First-principles data

We ran PET-OMAD-S (machine-learned potential) on Sr3CdC4N8 [R-3m] and found that its elastic constant C44 is 8.50 GPa, its highest zone-centre vibration of the computed cell is 2047 cm⁻¹, its energy of mixing from CdCN2 and SrCN2 in the R-3m structure is 17.15 meV/atom and its Poisson's ratio (Hill average) is 0.377.